First-principles data

formula & space group & system & theory & remark & result \\
\hline
GaN & P63mc & Zn on Ga's site at the perfect basal screw dislocation, Burgers vector 1/3⟨11-20⟩, line along ⟨11-20⟩, core structure: shuffle set, in the middle of a six-membered ring, one defect per 12.7 Å of line & DFT (r2SCAN) & - & distance from Zn to its nearest atom (at the core, charge -1) 2.04 Å; Löwdin charge of Zn (at the core, charge -1) 1.49 e; distance of its best site from the core's centre (charge -1) 1.3 Å; excess Voronoi volume of its best site in the clean core (charge -1) 2.1 % \\
Zn interstitial in hydrogenated amorphous silicon (a-Si:H, 10 at.% H) & - & q = 0, average of the lowest-energy sites of the cells & DFT (r2SCAN) & this method missed its lab check; a learned potential made the glass & distance from Zn to its nearest atom 2.26 Å \\